First-principles data

PBEsol against the same mixture relaxed again gives Li2BaW2O8 (lithium barium tungsten oxide) (C2/c, monoclinic) (compare: mixture) a ΔE vs. competing-phase mixture (PBEsol) of 31 meV per atom.

PBEsol against the same mixture relaxed again gives Lu2Ta3N4 (lutetium tantalum nitride) (P63/mmc, hexagonal) (compare: mixture) a ΔE vs. competing-phase mixture (PBEsol) of 29 meV per atom.

PBEsol against the same mixture relaxed again gives Ba8Fe7GaSi4O28 (P2, monoclinic) (compare: mixture) a ΔE vs. competing-phase mixture (PBEsol) of 25 meV per atom.

PBEsol against the same mixture relaxed again predicts that In5Pb2Te2 (P4/nmm) (compare: mixture) has a ΔE vs. competing-phase mixture (PBEsol) of 35 meV per atom.

PBEsol against the same mixture gives Dy2Ni3B6 (dysprosium nickel boride) (Cmmm, orthorhombic) (compare: mixture) a ΔE vs. competing-phase mixture (PBEsol) of -8 meV per atom.

PBEsol against the same mixture relaxed again predicts that In3S4 (indium sulfide) (Fd-3m, cubic) (compare: mixture) has a ΔE vs. competing-phase mixture (PBEsol) of 45 meV per atom.

PBEsol against the same mixture relaxed again gives Ga2Ge3O9 (Cm) (compare: mixture) a ΔE vs. competing-phase mixture (PBEsol) of 32 meV per atom.

PBEsol against the same mixture relaxed again gives CaY3O2N2 (P4/mmm) (compare: mixture) a ΔE vs. competing-phase mixture (PBEsol) of 33 meV per atom.

PBEsol against the same mixture relaxed again gives Y5Ir2Bi (I4/mcm) (compare: mixture) a ΔE vs. competing-phase mixture (PBEsol) of 22 meV per atom.